DFT results

| Formula | Symmetry | Functional | Remark | Result |
|---|---|---|---|---|
| V2Cu | P21/m | DFT-r2SCAN | metallic, and in good metals electrons carry most of the heat | B/G 2.38; longitudinal speed of sound 5.92 km s⁻¹; shear wave velocity 3.07 km s⁻¹; average sound velocity 3.44 km s⁻¹; Debye temperature 438 K; amorphous limit of the lattice thermal conductivity 1.2 W/m·K |
| La2ScAl | P21/m | DFT-r2SCAN | - | NN Sc–Al separation 3.06 Å; NN La–Al separation 3.17 Å |
| Rb2CdSnO4 | I-4 | DFT-r2SCAN | - | hole effective mass in the ab plane 4.2 m_e; hole effective mass along the c axis 1.9 m_e |
| SrGdF5 | C2/c | r2SCAN shifted to the HSE06 gap | - | RI (long-wavelength limit) 1.51; clamped-ion dielectric permittivity ε(∞) 2.29; refractive index at 589 nm 1.52; static electronic birefringence 0.020; birefringence value (Δn) at λ = 589 nm 0.020; Abbe number Vd 120 |
| Hf2TiNi3 | Pmmn | DFT-r2SCAN | - | reflectivity at 450 nm 48 %; reflectivity at 550 nm 51 %; reflectivity at 633 nm 52 %; reflectivity at 650 nm 52 % |
| β-pyrochlore RbOs2O6 | - | DFT-r2SCAN | - | bulk modulus B0 137 GPa |
| TiF3 | Cmmm | r2SCAN+U shifted to the HSE06 gap | - | calculated absorption onset energy minus bandgap 0.41 eV; energy at which direct absorption first reaches 10 per micrometre 3.92 eV; direct optical absorption coefficient α at λ = 589 nm 0.00 per μm; limiting efficiency of a 0.5-micrometre-thick solar cell based on the direct absorption spectrum 2.4 % |
| BaAgInTe3 | P21/m | r2SCAN+rVV10 | - | elastic tensor component C11 36.3 GPa; elastic tensor component C12 22.7 GPa; elastic tensor component C13 32.8 GPa; elastic tensor component C22 64.0 GPa; elastic tensor component C23 25.5 GPa; elastic tensor component C33 36.7 GPa |